Computed values

crystal  symmetry  system  theory  remark  result
NiCu3Al2  P3m1, trigonal  -  DFT (PBEsol)  -  average DOS within approximately ±0.4 eV of the Fermi level 0.528 states/eV per atom; Hill shear modulus 41.85 GPa; Young's modulus (Voigt–Reuss–Hill average) 114.1 GPa; C11 191.8 GPa; C12 121.9 GPa; C13 94.62 GPa
Ta3W2Mo4  P-3m1, trigonal  Mn_Ta (14-fold site), 1/12 substitution  r2SCAN meta-GGA  -  average DOS within approximately ±0.4 eV of the Fermi level 0.458 states/eV per atom
Ag3AsSe4  P-43m, cubic  -  optB86b-vdW  -  average DOS within approximately ±0.4 eV of the Fermi level 0.433 states/eV per atom
Nb3N  Pnma, orthorhombic  -  WC  -  average DOS within approximately ±0.4 eV of the Fermi level 0.542 states/eV per atom
La4IrPdTe2  P2/m  neutral Pd-on-Te antisite (site 2 of 2), 32-atom cell  vdW-DF2  -  average DOS within approximately ±0.4 eV of the Fermi level 0.653 states/eV per atom
Al4Zr2C5  R-3m, rhombohedral  F_C (next to 3 Al and 3 Zr), 1/20 substitution  HSE06 hybrid DFT  -  average DOS within approximately ±0.4 eV of the Fermi level 0.091 states/eV per atom
Y4SnPTe2  P2/m, monoclinic  V_Sn^{0}, supercell size: 32 atoms  r2SCAN meta-GGA  -  average DOS within approximately ±0.4 eV of the Fermi level 0.379 states/eV per atom
LaGa6Al  P4/mmm, tetragonal  -  WC  -  average DOS within approximately ±0.4 eV of the Fermi level 0.348 states/eV per atom
Sc5Sb3PSe  Cm, monoclinic  -  MS0  -  average DOS within approximately ±0.4 eV of the Fermi level 0.262 states/eV per atom
ZrTa5Al2C4  P-3m1  Nb substituting for Ta (site 3 of 3), 1 in 20  r²SCAN+SOC  -  average DOS within approximately ±0.4 eV of the Fermi level 0.244 states/eV per atom
TiAu  P4/mmm, tetragonal  -  DFT (PBEsol)  -  average DOS within approximately ±0.4 eV of the Fermi level 1.200 states/eV per atom
LaNiSiN  P4/nmm, tetragonal  -  AM05+U  -  average DOS within approximately ±0.4 eV of the Fermi level 0.435 states/eV per atom
FePd9Ag2  P4/mmm, tetragonal  Ag_Pd^{0} (site 1 of 4), supercell size: 24 atoms  r2SCAN meta-GGA  -  average DOS within approximately ±0.4 eV of the Fermi level 0.777 states/eV per atom; spin polarization P close to the Fermi level -27.49 %; total spin magnetic moment of the cell 10.84 Bohr magnetons; largest local magnetic moment (spin contribution) 3.495 Bohr magnetons
TiMo3S4Se4  P3m1, trigonal  -  r²SCAN+D3(BJ)-ATM  doubtful: the average over energy may be far from the value at the Fermi level itself, and can even change the other way  average DOS within approximately ±0.4 eV of the Fermi level 0.117 states/eV per atom
Hf5Ti2C7  P-1, triclinic  Na_Hf (site 3 of 3), 1/10 substitution  BLYP  -  average DOS within approximately ±0.4 eV of the Fermi level 0.275 states/eV per atom
CaBi  P4/mmm  neutral Bi vacancy, 32-atom cell  DFT (PBEsol)  -  average DOS within approximately ±0.4 eV of the Fermi level 0.392 states/eV per atom
Zr3NbAl12  P4mm, tetragonal  Zr_Al^{0} (site 1 of 8), supercell size: 64 atoms  HSE06 hybrid DFT  -  average DOS within approximately ±0.4 eV of the Fermi level 0.259 states/eV per atom
SrPdTe  P-6m2, hexagonal  -  HSE06 hybrid DFT  -  average DOS within approximately ±0.4 eV of the Fermi level 0.046 states/eV per atom
CaSc2Zr3N6  P-1, triclinic  -  DFT (PBEsol)  doubtful: it relaxed to a cell whose proportions differ from the given one's by over 8%  average DOS within approximately ±0.4 eV of the Fermi level 0.200 states/eV per atom
Hf5Si3  P6_3/mcm, hexagonal  -  HSE06 hybrid DFT  -  average DOS within approximately ±0.4 eV of the Fermi level 0.359 states/eV per atom
Mg4RhPd2Au  R-3m, rhombohedral  Mg_Rh^{0}, supercell size: 32 atoms  r2SCAN meta-GGA  -  average DOS within approximately ±0.4 eV of the Fermi level 0.366 states/eV per atom
IrBi2O6  Pc, monoclinic  -  DFT-LDA  -  average DOS within approximately ±0.4 eV of the Fermi level 0.514 states/eV per atom
CrSn4Se8  R-3m, rhombohedral  B_i^{0}, supercell size: 26 atoms  DFT (PBEsol)  -  average DOS within approximately ±0.4 eV of the Fermi level 0.303 states/eV per atom; spin polarization P close to the Fermi level 15.37 %; total spin magnetic moment of the cell 5.846 Bohr magnetons; largest local magnetic moment (spin contribution) 2.849 Bohr magnetons
CaAg2Cu9  C2/m, monoclinic  O_i^{0}, supercell size: 36 atoms  DFT (PBEsol)  -  average DOS within approximately ±0.4 eV of the Fermi level 0.309 states/eV per atom